Simulation summary

PBE predicts that Fe6GaSn (space group #187) has an atomic volume of 13.1 A^3/atom.
GW (G₀W₀@PBE) predicts that BiScO3 (space group #156) has a theoretical min. direct gap of 1.729 eV.
LDA gives GaAl2Sb2As (space group #44) a directionally averaged hole effective mass (harmonic mean) of 0.123 m_0.
PBE predicts that NbZrCN (space group #160) (P = 10 GPa) has a unit-cell parameter a of 3.176 Å, a c-axis lattice parameter of 15.62 Å, a density of 7.672 g/cm3, a mean NN distance of 2.226 Å, a min. N–1NN distance of 2.248 Å and a longest center-to-vertex distance in the N coordination polyhedron of 2.289 Å.
r2SCAN predicts that CsBiF4 (space group #166) (P = 3 GPa) has an atomic volume of 18.8 A^3/atom.
PBE predicts that MgPd (space group #221) (at the lattice parameters of MgAg) (remark: doubtful) has a mean magnitude of the group velocity on the Fermi surface of 6.482 10⁵ m/s.
PET-OMAD-S (machine-learned potential) gives TiWSi4 (space group #22) (-1.6% isotropic strain within the (001) plane) a strain energy E_s of 7.208 meV atom⁻¹ and a mean in-plane normal stress in the tension-positive convention of -5.613 GPa.
PBE predicts that CuIn (space group #164) (at the lattice parameters of AuIn) has a density of states N(E) averaged over approximately E_F ± 0.2 eV of 0.427 states/eV per atom.
PBEsol gives MgO (space group #225) (P = 10 GPa) a static ε_r of 8.6. In experiments on MgO (Fm-3m) at ambient pressure, the static permittivity is 9.65.
PBE gives LuTaO4 (space group #115) a directionally averaged hole effective mass (harmonic mean) of 1.395 m_0.
GFN1-xTB (tight binding) predicts that PbSi11 (space group #156) has a wavenumber of the lowest-lying optical phonon at the Brillouin zone centre (negative if imaginary) of 29.90 cm⁻¹.
PBE predicts that Ni4AgZn5 (space group P4/mmm) (+1.5% uniaxial strain along [110]) has a ⟨ε_⊥⟩ of -0.586 %.